DFT results

Formula & Symmetry & Functional & Average volume per atom [Å3/atom] \\
\hline
Sr2Pb6La4V5S22 & P-1 & r2SCAN+rVV10 & 22.8 \\